DFT results

| formula | symmetry | case | theory | remark | result |
|---|---|---|---|---|---|
| pristine Cu(111) surface | - | reaction RuO4 → RuO3* + O* (dissociative adsorption), 0.88 nm² surface cell | RPBE//r²SCAN+rVV10 | r2SCAN+rVV10 missed its lab check on barriers; a higher saddle may lie on the way; a structure isn't fully relaxed; the saddle covers only a later part of the step | Ea from the adsorbed state 0.75 eV; relative energy of the transition state (zero = separated reactants) -0.22 eV; reverse activation barrier Ea(rev) 0.20 eV |
| Mg at the symmetric Σ3 (111)[1-10] tilt GB in body-centered cubic Mo | - | solute in place of Mo, solute density per area 2.91 nm⁻² | PBEsol + Landauer transport | the same calculation in r2SCAN missed its lab check on pure metals' clean boundaries; the functionals differ widely on the added resistance; may not be converged | change in specific resistance relative to the clean grain boundary 0.097 fΩ m²; areal resistance 0.869 fΩ m²; mean probability of electron backscattering at the interface 52.1 %; area-normalized Landauer conductance 0.5993 ×10¹⁵ S/m² |
| hexafluorobutadiene adsorbed on amorphous SiO2 with 4.1 Si-CH3 per nm² | - | coverage 0.69 per nm², reacted: split into C5H3F5 (with CH3 from the surface, unbound) and F (on Si), 1 C-F bond opened and 1 C-C bond formed | rev-vdW-DF2//r²SCAN+rVV10 | not checked against measurements; one small patch, and a learned potential made the glass; other products may be lower | reactive adsorption energy relative to the gas-phase molecule (negative = exothermic) -2.95 eV |
| clean ruthenium (0001) surface | - | ordered monolayer of the phosphonic acid C8H19O3P (R-PO(OH)2 → RPO3H* + ½ H2, R = octyl), coverage 3.97 molecules nm⁻², 1 per surface cell | r²SCAN+rVV10 on rev-vdW-DF2 geometries | this kind of calculation missed its lab check; such changes were mostly too negative | work function change upon coating -2.51 eV |
| zinc-blende GaAs | F-43m | Bi on Ga's site, neutral, 1e20 defects/cm³, 300 K, relaxation-time approximation | PBEsol (partly with r²SCAN force constants) + T-matrix and Boltzmann transport | the same calculation in r2SCAN missed its lab check; from a small supercell, whose images affect the defect strongly | frequency below which phonons contribute 50% of κL 2.0 THz; phonon mean free path at 50% cumulative thermal conductivity 72 nm |
| pristine Pt(111) surface | - | reaction RuO4 → RuO3* + O* (dissociative adsorption), 1.07 nm² surface cell | r²SCAN+rVV10 | - | Bader charge of reacting Pt (TS) 0.09 e; Bader charge of reacting Ru (TS) 1.89 e; Bader charge of reacting O (TS) -0.81 e |
| amorphous In-Ga-Zn oxide (In:Ga:Zn = 1:3:2) | - | O atom (bonded to 2 In and 2 Ga; 3.93 Å from the defect) at an O vacancy (charge +2; the missing O was bonded to 2 Ga and 1 Zn; nearest metals Ga at 2.3 Å, Zn at 2.7 Å, Ga at 3.2 Å, Ga at 3.4 Å and Zn at 3.5 Å) | r2SCAN | such values missed their lab check; a learned potential made the glass | C_Q(¹⁷O) 2.90 MHz; asymmetry ηQ of the quadrupole coupling tensor 0.57 |
| pseudomorphic Ta/Pd(100) | - | - | r²SCAN+rVV10 | this method missed its lab check on wetting; the slab's magnetism may be an artefact | ΔE per atom for adding monolayer 1 from unstrained bulk metal (< 0 for wetting) 0.27 eV; layer-resolved formation energy per atom, ML 2, relative to unstrained bulk metal -0.37 eV; surface energy change Δγ at 1 ML, with the film metal referenced to its bulk 0.57 J/m²; cohesive energy per atom of the first monolayer on the substrate, including film–substrate bonding, vs. free atoms (positive = bound) 8.04 eV; energy of the substrate-capped first monolayer relative to the uncapped overlayer, per film atom -1.43 eV |
| intrinsic stacking fault (ISF) on (111) in random fcc Ag0.75Mg0.25 | - | no segregation | r2SCAN | this method missed its lab check | specific fault energy 4.3 mJ/m² |
| fluorinated wurtzite ZnO(0001), with 5.6 bridging F per nm² | - | etch step *ZnF2 + *O + HF(g) + H2O(g) → *ZnF2-F + *O-H + H2O(g) (HF splitting its H-F bond over ZnF2 and O, with H2O as the proton's relay), 1.08 nm² surface cell | r²SCAN+rVV10 | other bonds change too; the polar slab has an unscreened field; the product isn't quite the equation's | ΔZPE of reaction (separated reactants → separated products) 0.11 eV |
| Ti at the coincidence boundary between Ru (0001) and hexagonal wurtzite AlN (000-1) terminated by N | - | one impurity atom per 0.76 nm², near-coincidence match of 4:3 surface cells, in-plane rotation 30°, misfit accommodated by straining AlN 0.5% and 0.5% | r2SCAN | this method missed its lab check; an idealized interface, with no sites tried inside the AlN; includes a transfer of charge that parted faces wouldn't have | ΔW_sep per solute atom (Rice-Wang), solute on the AlN fracture surface, negative for embrittlement -2.38 eV; ΔW_sep (solute on the AlN fracture surface) -0.50 J/m² |
| gas-phase ion-pair formation e⁻ + FeCpH(CO)2 → FeCp(CO)2⁺ + H⁻ + e⁻ | - | - | ωB97M-V//ωB97X-D3(BJ) | not checked against measurements; the double hybrid and the other functionals disagree | thermochemical onset at 0 K 8.66 eV |
| free-electron attachment to gas-phase Al(O2CH) producing the atomic aluminum anion and neutral O2CH | - | - | PBE0-D3(BJ)//ωB97X-D3(BJ) | not checked against measurements | thermochemical onset at 0 K 4.65 eV |
| amorphous InGaZnO4 cooled from the melt at 3 K/ps | - | O atom (bonded to 3 In; 3.98 Å from the defect) at interstitial H (charge +1; as a hydroxyl; nearest metals Ga at 2.3 Å, Ga at 2.7 Å, In at 2.8 Å, Zn at 2.9 Å and In at 3.0 Å) | r2SCAN | such values missed their lab check; a learned potential made the glass; includes a lasting rearrangement of the glass | C_Q(¹⁷O) 4.70 MHz; asymmetry ηQ of the quadrupole coupling tensor 0.53 |
| wurtzite AlN (0001) slab model (space group P63mc, 10 cation layers, no substrate) | - | 2×2 slab, F⁻ on the positive side and H⁺ on the negative side, each at a coverage of 3 per 33 Å² | r²SCAN+rVV10 | not checked against measurements; sensitive to the arrangement of H; the k-mesh can miss a band edge | ionisation energy EI on the P+ side 9.29 eV; ionization energy of the negative polar surface 2.78 eV; electron affinity (positive polarization face) 7.30 eV; electron affinity χ of the negatively poled surface 0.78 eV; computed Eg (counting any surface states) 2.00 eV |
| gas-phase reaction Si(tBu)(NMe2)3 → Si(NMe2)3 + tBu | - | - | ωB97M-V//PBE0-D3(BJ) | - | BDE_298 342.1 kJ mol⁻¹; Gibbs energy change on reaction at 298 K and 1 bar 274 kJ mol⁻¹; Gibbs energy change on reaction at 500 K and 1 bar 229 kJ mol⁻¹; Gibbs energy change on reaction at 700 K and 1 bar 185 kJ mol⁻¹ |